Simulation summary

aqueous [La(H3SiO4)2(H2O)6]⁺ ion, square antiprismatic, singlet, ligand bound by 2 O, protonated at O ×6; ligand, in any protonation state: silicate
functional: ωB97M-V/SMD//B3LYP-D4 with no outer waters
lowest Wiberg bond order from La to the ligand's O: 0.41
max. Wiberg bond order La···O (ligand): 0.48
minimum lanthanum–water Wiberg bond index: 0.22
greatest La–O_w Wiberg index among the water ligands: 0.25